Calculated properties

Within harmonic transition-state theory on optB88-vdW//rev-vdW-DF2, the Al(CH3)3* → Al(CH3)2* + CH3* step on the Al-terminated (110) facet of γ-TiAl (remark: the same calculation in rev-vdW-DF2 missed its lab check on barriers) is found to have a log10 of the forward rate constant in s⁻¹ (200 °C) of 11.8, a log10 of the forward rate constant in s⁻¹ (300 °C) of 11.8, a log10 of the forward rate constant in s⁻¹ (400 °C) of 11.9, a log10 of the backward rate constant in s⁻¹ (300 °C, per site at unit coverages) of 10.7 and a log10 of the reaction probability per collision from the gas (300 °C) of 0.0. Within PBEsol ΔSCF on r²SCAN+rVV10 geometries, a Cl atom (in BCl2; bonded to B; one of 2 alike) of reacted BCl3 (split into BCl2 (on Ge) and Cl (on Ge)) on adsorbate-free Ge(100) with buckled Ge-Ge dimers in a p(2×2) arrangement (0.78 nm⁻² coverage) (remark: not checked against measurements; other products may be lower; less sure, as electrons probably drifted into a level that the hole pulls down) is found to have a core-level Cl 2p3/2 binding-energy shift (relative to Cl bonded to B in gaseous BCl3) of -2.19 eV. A Ge atom (bonded to 4 Ge at 2.42 Å; 2.2 Å into the Ge from the interface) in a stack of pseudomorphic Ge on Si(001) was studied in HSE06 ΔSCF (remark: atoms' shifts narrowly missed their lab check; one small model of the interface), where its core-level Ge 2p binding-energy shift (relative to the mean line inside the Ge) equals 0.02 eV. a layer of adsorbed CH2CHCH2 on the Si-terminated PtSi(011) slab (axes labelled so that b < a < c) (in-plane cell area 1.58 nm²) was studied in RPBE//rev-vdW-DF2 (remark: not checked against measurements), where its mean formation energy per adsorbate (6.3 per nm², against CH4(g) and H2(g)) equals 3.59 eV. gaseous SiH2I2 (name: diiodosilane) was studied in ωB97M-V//ωB97X-D3(BJ) (remark: not checked against measurements), where its adiabatic ionization energy (the cation is rearranged) equals 9.30 eV, its adiabatic electron affinity equals 1.12 eV and its anion vertical detachment energy equals 2.54 eV. A C atom (in C10H24N3W; bonded to 3 H and N; one of 2 alike) of the adsorbed product of the step N-H* + W(NtBu)2(NMe2)2 → N-W(NtBu)2(NMe2)* + HNMe2 on β-Si3N4(0001) with 6.0 NH2 and 6.0 NH per nm² (coverage 0.67 per nm²) was studied in r²SCAN on r²SCAN+rVV10 geometries (remark: the product may have lower forms), where its Bader charge of C (ground state) equals 0.37 e, its Bader charge of C (with the core hole, counting its charge) equals -0.77 e, its adsorbate's gain of Bader electrons with the core hole (which overstates the charge transfer) equals 0.12 and its range of the initial-state C 1s shifts over the like atoms (highest less lowest) equals 0.14 eV. Al on Zn's site in wurtzite ZnO in P63mc (charge +1, no free-carrier scattering, 1e20 defects/cm³) was studied in PBEsol (partly with r²SCAN force constants) + T-matrix and Boltzmann transport (remark: the same calculation in r2SCAN missed its lab check on dopants that give free carriers; the longest shear waves are probably too slow), where its mean phonon-defect scattering rate from the mass change alone (0.5 THz) equals 0.0043 ns⁻¹ and its mean phonon-defect scattering rate from the mass change alone (1 THz) equals 0.062 ns⁻¹. The reaction SiH2Cl2(g) → SiHCl2* + H* (dissociative adsorption) at two neighbouring rebonded atoms at a step's foot (bare Si and bare Si) on otherwise H-terminated Si(001)-(2×1) with rebonded SB steps (A = 4.73 nm² per surface cell) was studied in transition-state theory on r²SCAN+rVV10 (remark: this method missed its lab check on barriers; a barrierless path may exist), where its log10 of the rate of crossing the barrier in s⁻¹ (from the gas at 1 Torr, per free site, 400 °C) equals 3.8, its log10 of the rate of crossing the barrier in s⁻¹ (from the gas at 1 Torr, per free site, 600 °C) equals 3.4, its log10 of the rate of crossing the barrier in s⁻¹ (from the gas at 1 Torr, per free site, 800 °C) equals 3.3 and its log10 of the rate of crossing the barrier in s⁻¹ (from the gas at 1 Torr, per free site, 1000 °C) equals 3.2. the reaction SiF3(N(SiH3)2) + H2O → SiF3(OH) + SiH3(NHSiH3) in aqueous solution (1 mol dm⁻³ in pure water, undissociated forms, no explicit solvent) was studied in LC-ωPBE-D3(BJ)/SMD//B3LYP-D4 (remark: checked against only a few measurements), where its Gibbs energy of reaction at 25 °C equals -33.6 kJ/mol. gaseous Hf(MeCp)2⁺ (doublet, cation of: bis(methylcyclopentadienyl)hafnium) was studied in ωB97X-D3(BJ), where its shortest Hf-C distance (center to ligand) equals 2.390 Å, its longest Hf-C distance (center to ligand) equals 2.459 Å and its MeCp-Hf-MeCp angle equals 141 degrees. The reaction Ru(EtCp)2 → C14H17Ru* + H* (by C-H scission; Ru(EtCp)2 = bis(ethylcyclopentadienyl)ruthenium) at a full inhibitor layer of trichloro(propyl)silane (bound by Si(nPr)Cl3 → SiC3H7Cl* + 2 Cl*; 1.3 per nm²), less one molecule per cell, on bare Ru(0001) (1.57 nm² cell) was studied in r²SCAN+rVV10, where its Bader charge of the reacting Ru atom at the transition state equals 0.13 e, its Bader charge of the reacting C atom at the transition state equals -0.29 e and its Bader charge of the reacting H atom at the transition state equals -0.04 e. Within rev-vdW-DF2, Al(CH3)3Cl/θ-CuAl2(001) (Al-terminated) (remark: some starts fell apart, so it may be short-lived) is found to have a shortest bond from adsorbate C to surface Al of 2.46 Å, a shortest bond from adsorbate Cl to surface Al of 2.35 Å, a longest Al-C bond length within the adsorbate of 2.04 Å and a Al-Cl bond length within the adsorbate of 2.42 Å.